formula	space group	case	method	remark	result
CoO₆PdSr	No. 163	-	BEEF-vdW	-	density of electronic states g(E) within roughly 0.4 eV on either side of the Fermi level 0.595 states/eV per atom; spin polarization ratio near the Fermi energy -67.08 %; maximum site-projected spin moment 1.171 μ_B; energy relative to the P312 ordering -0.602 meV per atom
carbon ditelluride (CTe₂)	No. 60	at 1.5 GPa	rVV10	without LO-TO splitting	ω_max(Γ) 1052 cm⁻¹